DFT results

Within DD-PBE0 on HSE06 geometries, a copper-on-titanium substitution (Cu_Ti) in anatase TiO2 (No. 141) (charge -2, spin 1/2, about C2v symmetry, nucleus: Ti with 6 O at 1.86 to 2.01 Å, 3.71 Å from the atom with the most spin, mean of 2 alike) (remark: not checked against measurements) is found to have a quadrupole coupling eQVzz/h of ⁴⁷Ti of -13.7 MHz. One Kr atom in SiO2 with an amorphous structure (at one cell's bottleneck, in a ring of 7 Si and 7 O atoms, centred 2.11 Å from the nearest atom of the undisturbed glass, closest contact Kr to O 2.77 Å) was studied in transition-state theory on r²SCAN+rVV10 (remark: not checked against measurements; a learned potential made the glass; uncertain by an order of magnitude or more), where its log10 of the permeability in mol/(m s Pa) (that cell's, dilute gas, 200 °C) equals -29.9, its log10 of the permeability in mol/(m s Pa) (that cell's, dilute gas, 400 °C) equals -25.3 and its log10 of the permeability in mol/(m s Pa) (that cell's, dilute gas, 900 °C) equals -20.6. c-[C(CCH)CHCH(O)CHCHCH]* + O* → c-[C(CC)CHCH(O)CHCHCH]* + OH* on Mo(111) was studied in harmonic transition-state theory on rev-vdW-DF2 (remark: this method missed its lab check on barriers), where its log10 of the forward rate constant in s⁻¹ (200 °C, per site at unit coverages) equals 2.7, its log10 of the forward rate constant in s⁻¹ (300 °C, per site at unit coverages) equals 4.5, its log10 of the forward rate constant in s⁻¹ (400 °C, per site at unit coverages) equals 5.8 and its log10 of the backward rate constant in s⁻¹ (300 °C, per site at unit coverages) equals 4.7. Within RPBE//r²SCAN+rVV10, the reaction SiHCl(g) + H* → SiH2Cl* (insertion in a surface bond) at a surface Si atom at a step's edge on H-terminated 4H-SiC(000-1) with bilayer steps (2.62 nm² cell) (remark: not checked against measurements) is found to have an activation barrier (from the adsorbed state) of 0.52 eV, a transition-state energy (relative to the separated reactants) of 0.23 eV and a reverse barrier of 1.61 eV. Within r²SCAN+rVV10, initially bare TiN(100), after replacing 11.2 N per nm² by 2 O each (0.71 nm² cell) (remark: a rebuilt layer, which a real surface needn't reach) is found to have a number of broken back bonds in the cell of 6. loss of Cl⁻ from gaseous TiCl3(NH3)⁻ to give TiCl2(NH3) was studied in ωB97M-V//ωB97X-D3(BJ) (remark: not checked against measurements), where its dissociation energy at 0 K equals 2.38 eV. gaseous WF(OH)⁻ (quartet, anion of: fluoro(hydroxo)tungsten) was studied in ωB97X-D3(BJ), where its harmonic wavenumber (mode 1 of 6 in ascending order) equals 32 cm-1, its harmonic wavenumber (mode 2 of 6 in ascending order) equals 152 cm-1, its harmonic wavenumber (mode 3 of 6 in ascending order) equals 536 cm-1, its harmonic wavenumber (mode 4 of 6 in ascending order) equals 610 cm-1, its harmonic wavenumber (mode 5 of 6 in ascending order) equals 667 cm-1 and its harmonic wavenumber (mode 6 of 6 in ascending order) equals 3798 cm-1. Within DFT-r2SCAN, the ferroelectric orthorhombic phase of HfO2 with 6.25% Ce on cation sites, the dopants filling neighbouring cation layers perpendicular to [010] one after another (stress-free, Hf30Ce2O64 cell, single domain, axis 1 the long one and 3 along the polarization as counted from fluorite) (remark: not checked against measurements) is found to have a piezoelectric constant e33 of -1.42 C/m², a piezoelectric constant e31 of -1.83 C/m², a piezoelectric constant e32 of -1.49 C/m², a piezoelectric constant e15 of -0.27 C/m² and a piezoelectric constant e24 of 0.62 C/m². The reaction AsH3(g) → AsH2* + H* (dissociative adsorption) at the two atoms of one dimer (bare Si and bare Si) on adsorbate-free Si(001)-(2×1) with one As atom immediately below the reaction site (2.36 nm² cell) was studied in transition-state theory on r²SCAN+rVV10 (remark: this method missed its lab check on barriers), where its log10 of the rate constant of crossing the barrier in s⁻¹ (from the adsorbed state, 800 °C) equals 10.0 and its log10 of the rate constant of crossing the barrier in s⁻¹ (from the adsorbed state, 1000 °C) equals 10.5. The reaction Si-Si + H2 → Si-H + H-Si of one molecule with one Si-Si bond in amorphous hydrogenated silicon with 10 at.% hydrogen content (simulated as H12Si108) (at one 2.43 Å bond picked for a low product, with the attacked Si bonded to 4 Si, and the leaving Si to 4 Si at angles of 62°, 91° and 119° to the bond) was studied in PBE0-D3(BJ) on r²SCAN+rVV10 geometries (remark: barely checked against measurements; a learned potential made the glass; some cells of the glass have a lower form; probably about 0.2 eV too low, to judge by coupled cluster on molecules; the highest of 2 saddles; a higher saddle may lie on the way), where its transition-state energy (relative to the free gas and the empty glass) equals 1.18 eV. Within unimolecular rate theory on PBE0-D3(BJ), gaseous CH3NC(CH3)NCO (10 Pa in 100 Pa of N2) (remark: the same calculation in ωB97M-V missed its lab check on main-group rates; faster routes may be missing) is found to have a log10 of the total one-step unimolecular decomposition rate in s⁻¹ (100 °C) of -11.8, a log10 of the total one-step unimolecular decomposition rate in s⁻¹ (200 °C) of -6.3, a log10 of the total one-step unimolecular decomposition rate in s⁻¹ (300 °C) of -2.7, a log10 of the total one-step unimolecular decomposition rate in s⁻¹ (400 °C) of -0.2 and a temperature at which the total one-step unimolecular decomposition rate reaches 0.01 s⁻¹ of 325 °C. wurtzite GaN with Ca on 16.7% of the cation sites and Ta on 8.33% of the cation sites (stress-free, one quasi-random Ga36Ca8Ta4N48 cell, uniform polarization reversal through the layered hexagonal structure) was studied in r²SCAN+rVV10, where its volume per cation site (at the transition state) equals 24.00 Å³, its c/a ratio (at the transition state) equals 1.333 and its theoretical band gap (at the transition state) equals 1.6 eV. Within DFT-r2SCAN, wurtzite Al0.67Sc0.33N with B on 8.33% of the cation sites ((0001) film at -2% biaxial strain, one quasi-random Al28Sc16B4N48 cell) (remark: not checked against measurements) is found to have a lattice constant a of 3.182 Å and a lattice constant c of 5.057 Å. Within optB88-vdW//rev-vdW-DF2, surface decomposition of CH3CH2CH2* to CH3CHCH2* + H* on the Si termination of NbSi2(10-12) (remark: not checked against measurements) is found to have a reaction energy (each species adsorbed separately) of 0.26 eV. the Te(SH) + H⁻ channel of DEA to gaseous TeH(SH) was studied in CCSD(T)//ωB97X-D3(BJ) (remark: not checked against measurements), where its thermochemical threshold energy at 0 K equals 1.86 eV. Within rev-vdW-DF2, the reaction Ir(acac)* + O* → Ir* + CH3C(O)2CHC(CH3)O* on Ir(211) (acac: acetylacetonate) (remark: this method puts whole depositions too far uphill) is found to have a reaction energy (each species adsorbed separately) of 1.02 eV. The reaction Al(CH3)3(g) + H* → Al(CH3)2* + CH4(g) (exchange with a surface group; the molecule's C atom bonds to the surface group's H atom, and the rest of the molecule stays on the surface) at a surface Al atom on H-covered AlN(0001) (H on three top atoms in four, 1.00 nm² cell) was studied in rev-vdW-DF2//r²SCAN+rVV10 (remark: not checked against measurements; other bonds change too), where its activation barrier (from the start of the path) equals 1.92 eV, its transition-state energy (relative to the separated reactants) equals 0.08 eV and its reverse barrier (from the adsorbed products) equals 1.94 eV. Within ωB97M-V//ωB97X-D3(BJ), InI⁺ formation from gas-phase InClI (e⁻ + InClI → InI⁺ + Cl + 2e⁻) (remark: not checked against measurements) is found to have a thermochemical threshold energy at 0 K of 10.80 eV. An O atom (bonded to 2 In and 1 Ga; 1.67 Å from the defect) at interstitial H (charge -1; as a hydroxyl; nearest metals Ga at 2.3 Å, In at 2.6 Å, In at 2.7 Å, Ga at 2.7 Å and In at 2.9 Å) in amorphous InGaZnO_x (In/Ga/Zn molar ratio 2/2/1) was studied in LAK on r²SCAN geometries (remark: such values missed their lab check; a learned potential made the glass; the structure isn't a minimum in HSE06; metals trap two of the electrons, and in HSE06 such forms are almost never as stable as charge +1), where its quadrupole coupling C_Q of ¹⁷O equals 4.83 MHz. the sublimation Al2(C7H16NO2)2(Me)4(s) → Al2(C7H16NO2)2(Me)4(g) (C7H16NO2 has SMILES COCCNCC(C)(C)[O-]) (molecular crystal, space group P-1, 2 formula units per primitive cell) was studied in r²SCAN+rVV10//rev-vdW-DF2 (remark: the same calculation in rev-vdW-DF2 missed its lab check on differences between like compounds), where its static sublimation energy (no vibrations) equals 156.6 kJ/mol and its sublimation enthalpy at 298 K (estimated as the static energy minus 2RT) equals 151.7 kJ/mol. Within DFT-PBEsol, the Σ11 (77-1)/(-5-57)[1-10] asymmetric tilt grain boundary in rock-salt MgO (remark: from thin grains and few k-points, so it can be tenths of an eV off; the two grains' band edges are offset, which narrows the gap) is found to have a theoretical band gap of 2.46 eV. The oxygen-oxygen pair (O_i–O_i) in ZrHfO4 (No. 7) (polar orthorhombic phase, Hf and Zr in alternate (001) planes, charge -1, spin 1/2, about C1 symmetry, nucleus: O with 1 O at 2.01 Å, 2 Zr at 2.06 to 2.10 Å and 1 Hf at 2.31 Å, part of the defect, 2.01 Å from the atom with the most spin) was studied in r²SCAN on HSE06 geometries (remark: this charge is never the stable one), where its quadrupole coupling eQVzz/h of ¹⁷O equals -5.77 MHz and its net spin on the atom (in its Voronoi cell) equals 0.367 electrons. Within r²SCAN+rVV10, the reaction O-ZnEt* + H2O → O-Zn(OH)* + C2H6 (co-reactant's ligand exchange; following O-H* + ZnEt2 → O-ZnEt* + C2H6; the grafted Zn is bonded to one O and one OH of the surface) on hydroxylated wurtzite ZnO(0001), with 5.6 bridging OH per nm² (1.08 nm² cell) (remark: the polar slab has an unscreened field) is found to have a length of the new Zn-O bond in the product of 1.95 Å. An O atom (bonded to 2 Ga and 1 Zn at 1.86 to 1.94 Å) in amorphous phase of InGaZnO4 (3 K/ps quench) (defect-free, quenched sample 1) was studied in HSE06 on r²SCAN geometries (remark: such values missed their lab check; a learned potential made the glass), where its quadrupole coupling C_Q of ¹⁷O equals 4.50 MHz.